When SrSc₂(SeO₃)₄ (P1̄) is calculated with r²SCAN+SOC, the valence-band spin-splitting energy is 0.00 meV, the valence-band spin-splitting constant is 0.00 eV Å, the conduction-band spin splitting is 0.00 meV and the spin-splitting coefficient α for conduction electrons is 0.00 eV Å.
When TiCoBeGa (F4̄3m) is calculated with r²SCAN+SOC, the valence-band spin-splitting energy is 0.00 meV, the valence-band spin-splitting constant is 0.06 eV Å and the conduction-band spin splitting is 0.00 meV.
When KHSiO₃ (Cmce) is calculated with r²SCAN+SOC, the valence-band spin-splitting energy is 0.00 meV, the valence-band spin-splitting constant is 0.00 eV Å, the conduction-band spin splitting is 0.00 meV and the spin-splitting coefficient α for conduction electrons is 0.00 eV Å.
When wülfingite (Zn(OH)₂) is calculated with r²SCAN+SOC, the valence-band spin-splitting energy is 0.00 meV and the conduction-band spin splitting is 0.00 meV.
When CaGeN2 (I-42d) is calculated with r²SCAN+SOC, the valence-band spin-splitting energy is 0.00 meV and the conduction-band spin splitting is 0.00 meV.
We ran r²SCAN+SOC on C6H10N8O8Zn3 (P21/c) and found that its valence-band spin-splitting energy is 0.00 meV, its valence-band spin-splitting constant is 0.00 eV Å, its conduction-band spin splitting is 0.00 meV and its spin-splitting coefficient α for conduction electrons is 0.00 eV Å.
When Sr₂NbO₃N (Cmcm) is calculated with r²SCAN+SOC, the valence-band spin-splitting energy is 0.00 meV, the valence-band spin-splitting constant is 0.00 eV Å, the conduction-band spin splitting is 0.00 meV and the spin-splitting coefficient α for conduction electrons is 0.00 eV Å.
When Tl₅At₂F₃ (C2/m) is calculated with r²SCAN+SOC, the valence-band spin-splitting energy is 0.00 meV, the valence-band spin-splitting constant is 0.00 eV Å, the conduction-band spin splitting is 0.00 meV and the spin-splitting coefficient α for conduction electrons is 0.00 eV Å.
We ran r²SCAN+SOC on CsBaAsS₄ (Pnma) and found that its valence-band spin-splitting energy is 0.00 meV, its valence-band spin-splitting constant is 0.00 eV Å, its conduction-band spin splitting is 0.00 meV and its spin-splitting coefficient α for conduction electrons is 0.00 eV Å.
We ran r²SCAN+SOC on GaRhF₆ (R3̄) and found that its valence-band spin-splitting energy is 0.00 meV, its valence-band spin-splitting constant is 0.00 eV Å, its conduction-band spin splitting is 0.00 meV and its spin-splitting coefficient α for conduction electrons is 0.00 eV Å.
When Na₂PdO₃ (C2/m) is calculated with r²SCAN+SOC, the valence-band spin-splitting energy is 0.00 meV, the valence-band spin-splitting constant is 0.00 eV Å, the conduction-band spin splitting is 0.00 meV and the spin-splitting coefficient α for conduction electrons is 0.00 eV Å.
We ran r²SCAN+SOC on Na₅InCl₆ (C2/m) and found that its valence-band spin-splitting energy is 0.00 meV, its valence-band spin-splitting constant is 0.00 eV Å, its conduction-band spin splitting is 0.00 meV and its spin-splitting coefficient α for conduction electrons is 0.00 eV Å.